Calculations on a pair made of an O vacancy and a substitutional Li impurity at the Zn site (V(O)–Li(Zn)) in IGZO (InGaZnO4) (space group P2/m, monoclinic) (with its cations ordered, in its lowest form at each charge) with r2SCAN (remark: not checked against measurements) yield a lowest eigenvalue of the elastic dipole tensor in charge state +1, with the Fermi level at the VBM (positive for lattice expansion) of -3.1 eV, an intermediate principal value of the elastic dipole tensor (positive = expansive) for charge state +1, Fermi level at the VBM of -0.4 eV and a largest principal elastic dipole component, q = +1, Fermi level referenced to and set at the VBM (positive sign for lattice dilation) of 0.7 eV.
With transition-state theory on HSE06-D3(BJ)//r²SCAN+rVV10, we obtain for the reaction O-H* + Hf(MeCp)2Me(OMe) → O-Hf(MeCp)2(OMe)* + CH4 (Hf(MeCp)2Me(OMe) = methoxo(methyl)bis(methylcyclopentadienyl)hafnium) at a full inhibitor layer of butylphosphonic acid (bound by BuPO3H2 + OH* → PC4H10O3* + H2O; 3.4 per nm²) on amorphous SiO2 with 4.1×10¹⁴ OH/cm² (1.45 nm² cell, gas at 10 Pa) (remark: not checked against measurements; from a constrained structure, not a true saddle; one patch of a glass that a learned potential made; the slab has a lower form; with estimated vibrations) a log10 of the rate constant from the adsorbed state in s⁻¹ at 250 °C of -35.3.